When a phosphorus–nitrogen defect pair (P_N–Nᵢ) in gallium nitride (charge 0, spin 1/2, about Cs symmetry, nucleus: Ga with 4 N at 1.90 to 1.94 Å and 1 P at 2.67 Å, 2.67 Å from the atom with the most spin, mean of 2 alike) is calculated with hybrid DFT (HSE06) (remark: the isotropic part lacks core polarization), the ⁶⁹Ga isotropic hyperfine coupling is 41.4 MHz and the ⁶⁹Ga anisotropic hyperfine parameter b (A∥ = a + 2b) is 7.56 MHz.